Calculated properties

1. SrMg₂Zn₂ (100) surface in I4/mmm, 8.8 Å film: PET-MAD-S 1.6 (machine-learned potential) surface energy 0.80 J/m2
2. Sr₂PbSnO₆ (010) surface in P2₁/c, 11.8 Å film: r2SCAN+rVV10 surface energy 1.39 J/m2
3. BeCN₂ (100) surface in I-4m2, 5.9 Å film: WC electron affinity (EA) 1.94 eV
4. KSnFI₂ in P2₁/m, Te-on-I substitution (TeI) (5-fold site), 1 in 12: r2SCAN+D3(BJ) net μ_spin per cell 1 μB, maximum local spin moment 0.264 μB
5. tetragonal Fe2B in I4/mcm, Al substituting for B, 1 in 8: mBEEF (remark: doubtful) net μ_spin per cell 37.5 μB
6. Pt₂Pd₈Bi in P-1, neutral vacancy on the Pd sublattice (VPd) (site 3 of 4), 33-atom cell, from the pure elements: DFT (PBEsol) formation enthalpy 0.91 eV
7. Sc₃InN₄ (010) surface in Pmmn, 11.3 Å film: HSE12 theoretical minimum vertical band gap 2.352 eV
8. Ti₇V₃Si₆ in P-62m: DFT (r2SCAN) cell length a 7.375 Å, unit cell dimension c 5.057 Å
9. Co₃Zn (11-20) surface in R-3m, 3.8 Å film: DFT (r2SCAN) work function 4.14 eV
10. MgSc₂Zn in P4mm, neutral interstitial N (Nᵢ), 32-atom cell: DFT (r2SCAN) largest displacement magnitude among host-lattice atoms 0.248 Å
11. orthorhombic PbCl₂ (110) surface, 7.2 Å film: DFT (r2SCAN) ionization energy 6.91 eV
12. CuGaAl in P4/nmm, (101) surface, 9.9 Å film: r2SCAN+D3(BJ) N(E) within ~0.2 eV of E_F 0.452 states/eV per atom